DFT results

| formula | space group | system | functional | remark | surface energy σ [J/m2] | measured |
|---|---|---|---|---|---|---|
| CsHgTeO3 | R-3m | (01-18) surface | r²SCAN | - | 0.20 | - |
| Mn3AgAsTe2(203) surface | #129 | - | r2SCAN+rVV10 | - | 0.77 | - |
| K2SnTe3(201) surface | #12 | - | r²SCAN | - | 0.08 | - |
| MgGaNOF6 | Ima2 | (110) surface | r²SCAN | - | 0.51 | - |
| Y2ZrBi2Se(10-13) surface | #194 | - | r²SCAN | - | 0.88 | - |
| ThTe2I2(11-2) surface | #12 | - | r2SCAN+rVV10 | - | 0.23 | - |
| VCrMn4Co6B6(120) surface | #38 | - | r²SCAN | - | 2.93 | - |
| Y4N2Se2S(001) surface | #12 | - | r²SCAN | - | 0.90 | - |
| La8Ir5Cu | I-4 | (110) surface | r²SCAN | - | 0.87 | - |
| CuAl2PN4(102) surface | #121 | - | r²SCAN | - | 2.42 | - |
| MnRhB(011) surface | #62 | - | r²SCAN | - | 2.15 | - |
| Fe2CoSb3(10-16) surface | #194 | - | r²SCAN | - | 0.98 | - |
| NiRuCuZn3 | Amm2 | (113) surface, no spin | r²SCAN | - | 1.72 | - |
| CaF2(110) surface | #136 | - | r²SCAN | - | 0.55 | CaF2 (fluorite, Fm-3m): surface energy 0.45 J/m² (controlled cleavage) |
| CoBe3O(001) surface | #115 | spin-paired calculation | r²SCAN | - | 1.42 | - |
| BaSr5TiRu3SbO18 | R3 | (0001) surface | r²SCAN | - | 0.66 | - |
| Li5MgNi2ScIrO10(151) surface | #5 | - | r²SCAN | may be polar | 1.02 | - |
| HgInSbTe(331) surface | #65 | - | r2SCAN+rVV10 | perhaps lowered by a distortion | 0.26 | - |
| Fe3Co2Be(102) surface | #123 | - | r²SCAN | - | 2.69 | - |
| AcNiSb(210) surface | #216 | spin-paired calculation | r²SCAN | perhaps lowered by a distortion | 0.83 | - |
| K2Na2VMo3O12(20-1) surface | #9 | - | r²SCAN | - | 0.50 | - |
| Ta4CrSi3 | I4/mcm | (001) surface | r²SCAN | - | 2.94 | - |
| V2CrFe3Si2(211) surface | #224 | - | r²SCAN | - | 2.73 | - |
| Rb3SbTe3Se | R3m | (02-21) surface | r2SCAN+rVV10 | - | 0.29 | - |